Simulation summary

* amorphous InGaZnO4, In atom (neighbours O at 2.09, 2.17, 2.19, 2.20 and 2.20 Å; nearest metal Zn at 2.89 Å; 2.5 Å from the defect) at an O vacancy (charge +2; the missing O was bonded to 2 In and 1 Ga; nearest metals Ga at 2.4 Å, In at 2.5 Å, In at 2.5 Å, Ga at 3.0 Å and Zn at 3.1 Å): r2SCAN (remark: such values missed their lab check, which had only other elements; a learned potential made the glass) C_Q (e²qQ/h) of ¹¹⁵In 273 MHz, quadrupolar asymmetry 0.48